Simulation summary

perovskite SrHfO<sub>3</sub> with 1 Mg_Hf and 2 Nb_Hf substitutions in 8 formula units, space group P-1, lowest-energy configuration sampled, fully relaxed at zero pressure by DFT-PBEsol (remark: not checked against measurements) -> lowest zone-center optical phonon (40-atom cell, no LO-TO splitting) 67 cm-1, highest zone-center optical phonon (40-atom cell, no LO-TO splitting) 818 cm-1
aqueous cleavage of the Si-N bond of Si(NH2)3-N(SiH3)2 (a cluster model of silicon nitride) by water (helped by NH4⁺), 3 additional explicit H₂O, etchant at 1 mol L⁻¹, associative reaction path by ωB97M-V/C-PCM//B3LYP-D4 (remark: this method missed its lab check; the change with temperature is unreliable; probably overstates the barrier, as another protonated group would leave first; another path, with a much lower barrier, may be taken instead; ωB97M-V's Si-N barriers are far below those from measured etch rates) -> log10 of the Eyring rate per bond in s⁻¹ (80 °C, 1 mol/L of etchant) 0.0
gas-phase dissociation HfMeF3 → HfMeF2 + F by CCSD(T)//ωB97X-D3(BJ) (remark: not checked against measurements) -> bond dissociation energy at 0 K 7.14 eV
aqueous cleavage of the Si-O bond of Si(OPO(OH)2)(OSiH3)2-OSiH3 (a cluster model of SiO2) by HF, 3 additional explicit H₂O, etchant at 1 mol L⁻¹, associative reaction path by PBE0-D3(BJ)/SMD//B3LYP-D4 (remark: this method missed its lab check; the change with temperature is unreliable) -> log10 of the Eyring rate per bond in s⁻¹ (80 °C, 1 mol/L of etchant) 6.2
α-Al2O3 in R-3c, B on O's site by DD-RSH-CAM (remark: an unsure finite-size correction; the host's gap may be too wide) -> transition level above valence band (+5/+3) 3.77 eV, transition level below conduction band (+5/+3) 6.21 eV
vanadium(III) nitride (VN) in P-6m2, hexagonal, substitutional Cu on the N site (Cu<sub>N</sub>) by PBEsol on r²SCAN geometries (remark: not checked against measurements) -> solution energy (against bulk Cu and N2) 8.86 eV
a-In-Zn-O (cation ratio In:Zn = 1:3), O atom (neighbours In at 2.11 Å (which has 5 O), In at 2.16 Å (6 O), In at 2.23 Å (6 O), Zn at 2.26 Å (4 O), Zn at 2.34 Å (5 O); 2.33 Å from the defect) at interstitial H (charge -1; as H on metal; nearest metals Zn at 1.7 Å, Zn at 1.7 Å, In at 2.6 Å, Zn at 2.8 Å and Zn at 3.0 Å) by DFT-r2SCAN (remark: such values missed their lab check; a learned potential made the glass; usually not the lowest form at this charge; includes a lasting rearrangement of the glass) -> quadrupole coupling C_Q of ¹⁷O -1.68 MHz, field-gradient asymmetry η 0.58
polar orthorhombic Hf<sub>0.5</sub>Zr<sub>0.5</sub>O<sub>2</sub> (space group Pca2_1) with 6.25% of the cations replaced by La and 6.25% by P, cell and ions relaxed to zero stress, single Hf<sub>14</sub>Zr<sub>14</sub>La<sub>2</sub>P<sub>2</sub>O<sub>64</sub> SQS cell, single-domain state, 1 along the long axis, 3 along P measured from the fluorite phase by DFT-HSE06 (remark: not checked against measurements; the polar phase is strongly distorted; a more distorted form of the stress-free polar phase is lower; functionals disagree widely) -> piezoelectric constant d33,f of a clamped film (along c) 1.28 pm/V
Mo(110), with half a layer of O in threefold hollows (2×1), surface Mo atom (bonded to 2 O and 10 Mo, and to Cl of the adsorbate; 1.2 Å below the adsorbate-free surface's top heavy atom) beside intact adsorbed HfCl4, coverage 0.89 per nm² by r²SCAN ΔSCF on r²SCAN+rVV10 geometries (remark: its lab check passed, but had no case like this; at best metastable, as a reacted form is lower) -> core-level Mo 3d5/2 binding energy (from the Fermi level, calibrated to one measured line) 228.23 eV, core-level Mo 3d5/2 binding-energy shift (relative to the substrate's own line) 0.33 eV, initial-state part of the Mo 3d5/2 shift (relative to the substrate's own line) 0.40 eV, final-state (screening) part of the Mo 3d5/2 shift (relative to the substrate's own line) -0.07 eV
vanadium disilicide (VSi<sub>2</sub>) in P6<sub>2</sub>22, hexagonal, V lattice sites left vacant at random, 17% of V sites, equivalent to 5.8 per 100 total lattice sites, no thermal vibrations, isotropic average by r²SCAN + Kubo-Greenwood on PBEsol geometries (remark: not checked against measurements; the host has few or slow carriers, so it may be off severalfold) -> residual resistivity 224 μΩ cm, residual resistivity per defect concentration 38 μΩ cm per % of sites
short-circuited MoN(0001)/GaN(0001)/MoN(0001) capacitor with a wurtzite film and Mo-terminated electrodes, 8 cation planes thick, NiAs-type MoN strained to fit the film, single domain by LDA on r²SCAN+rVV10 geometries (remark: not checked against measurements; an interface reacted; carriers spilled into the film in r2SCAN+rVV10, so barriers and fields reflect a pinned band edge, not the interface) -> out-of-plane electric field in the film (negative if it opposes the polarization) 2.9 MV/cm
hydroxylated α-cristobalite SiO<sub>2</sub>(101) (single silanols, 4.9 OH/nm²), Hf atom (in Cl2HHfO; bonded to O and 2 Cl, and to 2 O of the surface) of the adsorbed product of the step O-HfCl3* + H2O → O-HfCl2(OH)* + HCl (earlier: HfCl4 binds at O-H and loses Cl as HCl), at a coverage of 0.61/nm² by HSE06 ΔSCF on r²SCAN+rVV10 geometries (remark: its lab check passed, but had no case like this; its calibration, in a metal, may not carry over; the product may have lower forms; less sure for a transition metal in a compound) -> core-level Hf 4f7/2 binding energy (from the vacuum level of the adsorbate-free surface, calibrated to one measured line) 23.33 eV
monoclinic (P21/c) ZrO2 with Sn on 25% of the cation sites, stress-free, one quasi-random Zr24Sn8O64 cell by DFT-r2SCAN (remark: not checked against measurements) -> shortest edge of the pseudocubic cell 5.123 Å, middle edge of the pseudocubic cell 5.161 Å, longest edge of the pseudocubic cell 5.424 Å
product complex of the gas-phase abstraction TiCpCl3 + SiH3 → TiCpCl2 + SiH3Cl, spin doublet by PW6B95-D3(BJ)//ωB97X-D3(BJ) (remark: not checked against measurements) -> enthalpy at 298 K relative to the separated reactants -141.7 kJ/mol
gaseous CFI2, name: fluorodiiodomethyl radical by binary-encounter-Bethe (BEB) theory on Hartree-Fock orbitals with an ωB97M-V threshold (remark: not checked against measurements) -> electron-impact ionization rate coefficient (Maxwellian electrons, kT = 2 eV) 5.9e-16 m³/s, electron-impact ionization rate coefficient (Maxwellian electrons, kT = 3 eV) 4.1e-15 m³/s, electron-impact ionization rate coefficient (Maxwellian electrons, kT = 5 eV) 2.3e-14 m³/s, electron-impact ionization rate coefficient (Maxwellian electrons, kT = 10 eV) 1e-13 m³/s
gas-phase ion-pair formation e⁻ + Mo(NMe2)3 → Mo(NMe2)2⁺ + NMe2⁻ + e⁻ by ωB97M-V//ωB97X-D3(BJ) (remark: not checked against measurements) -> thermochemical threshold energy at 0 K 8.52 eV